B20 manganese monosilicide, [001] axis strained by +1.5%, remaining dimensions unchanged; MACE-MPA-0 (machine-learned potential); E$_{strain}$ 2.712 meV per atom; uniaxial stress (tension positive) 4.827 GPa
RuAl$_2$ (I4/mmm), +1.5% (100) biaxial strain; AM05; E$_{strain}$ 6.160 meV per atom; mean in-plane stress (negative in compression) 4.751 GPa
KHg$_4$Bi$_3$ (P4/mmm), -4.5% (001) biaxial strain; PET-OMat-S (machine-learned potential); E$_{strain}$ 9.309 meV per atom; mean in-plane stress (negative in compression) -0.836 GPa
Ni$_4$Cu$_3$Zn (I4/mmm), -1.6% (100) biaxial strain; MACE-MPA-0 (machine-learned potential); E$_{strain}$ 6.110 meV per atom; mean in-plane stress (negative in compression) -5.489 GPa
CrCo$_2$Ge (Fm$\bar{3}$m), -3% (110) biaxial strain; PBEsol (remark: doubtful); E$_{strain}$ 30.66 meV per atom
Ba$_2$IrPtIn$_4$ (Amm2), uniaxial [010] strain of +2%; PET-OMat-S (machine-learned potential); E$_{strain}$ 0.928 meV per atom; uniaxial stress (tension positive) 0.557 GPa
Co7Sn (Fm-3m), +2.4% uniaxial strain along [110], other dimensions held; PBEsol; E$_{strain}$ 6.680 meV per atom; uniaxial stress (tension positive) 7.489 GPa
Cu3AsS4 (P-43m), +2% biaxial strain in the (111) plane, other dimensions held; PET-MAD-S 1.6 (machine-learned potential); E$_{strain}$ 8.248 meV per atom; mean in-plane stress (negative in compression) 3.449 GPa
Ca$_2$AuO$_2$Cl (R$\bar{3}$m), -2% (0001) biaxial strain; MS0; E$_{strain}$ 6.788 meV per atom; mean in-plane stress (negative in compression) -2.718 GPa
Ba$_3$Ag$_2$Sb$_4$ (C2/m), applied [001]–[010] shear of +1.5%; PET-MAD-S 1.6 (machine-learned potential); E$_{strain}$ 0.346 meV per atom; shearing stress 0.217 GPa
Bi$_8$Te$_3$ (R$\bar{3}$m), uniaxial [0001] strain of -1%; SevenNet-0+D3(BJ) (machine-learned potential); E$_{strain}$ 0.154 meV per atom; uniaxial stress (tension positive) -0.160 GPa
SnHg$_3$Se$_4$ (I$\bar{4}$2m), uniaxial [100] strain of +1%; MACE-MPA-0 (machine-learned potential); E$_{strain}$ 0.094 meV per atom; uniaxial stress (tension positive) 0.102 GPa